Simulation summary

Formula	Symmetry	System	Functional	Remark	Result
clean p(2×2) Si(100) with tilted (buckled) surface dimers and adsorbed SiF₂	-	intact molecule, surface coverage 0.85 nm^-2	r²SCAN+rVV10	some Bader basins are ill defined	net Bader charge on the adsorbate -0.07 e
NaSi₆	Cmcm, no. 63	r²SCAN geometry, a < b < c setting	DFT-PBEsol	-	mean Fermi velocity 7.25 ×10⁵ m/s
undercoordinated In with one dangling bond, two bonds to P and one to O near the interface of Al₂O₃-capped, In-terminated InP(001)	-	0.4 Å into the InP from interface 2, the lower cation-terminated (001) face of InP against Al2O3, total charge 0, reaction: In• + H2O → In-OH + H	r²SCAN+rVV10	one path at one site in one model; the released atom ends up bonded, not free; the products have a lower arrangement; not checked against measurements	reverse barrier 0.35 eV
gaseous Ta(allyl)Cl4	-	name: (allyl)tetrachlorotantalum	r²SCAN-D4//ωB97X-D3(BJ)	not checked against measurements	vertical ionization energy 9.07 eV; adiabatic ionization energy (the cation is rearranged) 8.10 eV; vertical electron affinity 1.92 eV; adiabatic electron affinity 2.35 eV; anion vertical detachment energy 2.68 eV
PbTiO₃ perovskite	-	0% biaxial strain in the (001) film plane, Amm2 symmetry, axes of the pseudocubic cell with a ≤ b	DFT-PBEsol	the same calculation in r2SCAN+rVV10 missed its lab check; the cell is polar, so this may be a frozen ferroelectric's response; r2SCAN+rVV10 missed a lab check of how strain shifts anatase's soft mode	soft-mode frequency along a 40 cm-1; soft-mode frequency along b 40 cm-1; soft-mode frequency along c 56 cm-1; soft-mode share of the ionic permittivity along a 0.90; soft-mode share of the ionic permittivity along b 0.90; soft-mode share of the ionic permittivity along c 0.85
the gas-phase reaction Hf(CH3)2Cp2 + Si(NH2)4 → Hf(NHSi(NH2)3)(CH3)Cp2 + CH4	-	second reactant: a molecular model of an amino group; surface modeled: silicon nitride	ωB97M-V//ωB97X-D3(BJ)	not checked against measurements	activation enthalpy at 298 K (from separated reactants, singlet path) 62.7 kJ/mol
gaseous Ga2(dmae)2(Me)4 in the saturated vapor over solid Ga2(dmae)2(Me)4	-	molecular crystal, space group Pna21, hypothetical packing copied from the In analogue	PBE0-D4//rev-vdW-DF2	the same calculation in rev-vdW-DF2 missed its lab check on differences between like compounds; melting and decomposition are ignored; this method overstates metal-organics' vapor pressures, on average over tenfold	mole fraction (at the temperature where the vapor pressure is 1 Torr) 0.97
SbH₂I → SbH₂ + I (gas phase)	-	-	r²SCAN-D4//ωB97X-D3(BJ)	not checked against measurements	bond dissociation energy at 0 K 2.09 eV